Calculated properties

| compound | space group | case | method | electron affinity [eV] |
|---|---|---|---|---|
| ordered Mg0.25Zn0.75O | Amm2, orthorhombic | (0 1 0) slab, d_slab = 7.9 Å | DFT-PBE | 5.8 |
| Bi2Sb2Se3Te3 | - | atomically thin sheet | DFT-HSE06 | 4.6 |